compound	case	theory	remark	result
parallel two-layer stack with GaSe (AbbA sites) below and ZrSe₂ (CaB sites) above	stacking listed bottom to top, anions in uppercase, layers strained to a common in-plane lattice constant	HSE06 on r²SCAN+rVV10 geometries	not checked against measurements	calculated electronic band gap 1.10 eV
180° domain wall on the (314̄0) plane in wurtzite InN	IDB* model, kink interval 3½ cells, step mechanism: kink motion	r²SCAN+rVV10	not checked against measurements; one structure has almost no gap; small changes of the gap are unreliable	calculated electronic band gap (of a single domain, on the supercell's k-mesh) 0.07 eV; calculated electronic band gap (with the walls, on the supercell's k-mesh) 0.09 eV; VBM position relative to the single-domain VBM 0.01 eV; conduction band minimum relative to that of a single domain 0.02 eV
Gd,Ce-codoped t-ZrO₂ (P42/nmc) with 6.25% Gd and 3.12% Ce on the cation sublattice and 1.56% of O sites vacant for charge compensation	unstressed, disorder represented by a single Zr₂₉Gd₂CeO₆₃ quasirandom cell	r²SCAN	not checked against measurements; 4f levels left out	calculated electronic band gap (counting any defect levels) 2.50 eV
Hf₀.₅Zr₀.₅O₂:La (Pca2₁, 6.25% cation-site substitution, 1.56% of O sites vacant for charge balance)	in-plane lattice fixed to the polar phase's (001) plane at -3% biaxial strain, most stable orientation of this phase, one Hf₁₅Zr₁₅La₂O₆₃ special quasirandom structure	r²SCAN+rVV10	not checked against measurements	calculated electronic band gap (counting any defect levels) 4.06 eV
polar orthorhombic (Pca21) HfO2 with Ce on 6.25% of the cation sites, with the dopants filling adjacent cation planes in turn, normal to the polar phase's c axis	stress-free, Hf30Ce2O64 cell	HSE06	not checked against measurements	calculated electronic band gap (counting any defect levels) 4.13 eV
polar orthorhombic (Pca21) ZrO2 with In on 12.5% of the cation sites and Nb on 12.5% of the cation sites	stress-free, one quasi-random Zr24In4Nb4O64 cell, uniform polarization reversal with oxygen crossing the cation planes, through Pbcm	HSE06 on r²SCAN+rVV10 geometries	-	calculated electronic band gap (at the transition state) 4.65 eV
MoS₂ monolayer on a polar CuBiP₂S₆ monolayer	2×2 MoS₂ on the Cu side of a 1×1 polar layer strained to match, P toward MoS₂	HSE06 on r²SCAN+rVV10 geometries	not checked against measurements	calculated electronic band gap 2.07 eV
beryllium-doped Zn₀.₆₇Mg₀.₃₃O, rocksalt phase, doping level 8.33% of cation sites	unstressed, disorder represented by a single Zn₂₈Mg₁₆Be₄O₄₈ quasirandom cell	HSE06 on r²SCAN+rVV10 geometries	this method missed its lab check	calculated electronic band gap (counting any defect levels) 3.61 eV
WSe₂ (4 layers, stacking order AbA BcB CaC AcA)	stacking written from the bottom layer up, anion sites capitalized	rev-vdW-DF2	not checked against measurements	calculated electronic band gap 1.08 eV
Pca21-phase HfO₂ doped with 6.25% La and 6.25% Sc (cation-site basis) and containing 3.12% compensating O vacancies (O-site basis)	unstressed, disorder represented by a single Hf₂₈La₂Sc₂O₆₂ quasirandom cell	HSE06	not checked against measurements	calculated electronic band gap (counting any defect levels) 5.06 eV
antipolar Pbca phase of Hf₀.₅Zr₀.₅O₂ with Sc substituted on 6.25% of the cation sites and 1.56% of the O sites vacant for charge compensation	in-plane lattice fixed to the polar phase's (001) plane at +2% biaxial strain, most stable orientation of this phase, one Hf₁₅Zr₁₅Sc₂O₆₃ special quasirandom structure	HSE06 on r²SCAN+rVV10 geometries	not checked against measurements	calculated electronic band gap (counting any defect levels) 5.16 eV
monolayer GeSe (SnS type)	biaxial strain of -4%, optimized from a polar starting geometry	r²SCAN+rVV10	not checked against measurements	calculated electronic band gap 0.82 eV